First-principles data

Crystal & Space group & System & Functional & Remark & Result \\
\hline
α-quartz silicon(IV) oxide & P3$_{2}$21 & complex of a substitutional gallium impurity at the silicon site and a substitutional magnesium impurity at the silicon site, in its lowest form at each charge & DFT-r2SCAN & the pair may not be bound; the supercell may bias an open shell's anisotropy; not checked against measurements & dΔE_f/dε for (001) in-plane biaxial strain (positive in tension), q = -2, ε$_{F}$ = 0 at the VBM -120 meV/%; strain derivative of the defect formation energy for uniaxial stress along [100] (tensile strain positive), charge state -2, E$_{F}$ at the VBM, minimum over defect orientations -77 meV/%; upper limit over orientations of the formation energy vs. tensile strain slope, uniaxial stress along [100], charge -2, Fermi energy at the valence band edge -18 meV/% \\
Zr-doped InGaZnO$_{4}$ (R3m, 4% of In sites, 4.9×10²⁰ cm⁻³) & - & crystal with Ga and Zn in separate layers, periodic array of neutral dopants, at the undoped r2SCAN lattice, no spin-orbit coupling & DFT-r2SCAN & not checked against measurements & root-mean-square matrix element for electron scattering by dopants, multiplied by the cell volume, at wavevector transfer 0.50 Å⁻¹ and 0.80 eV from the band edge 28 eV Å³ \\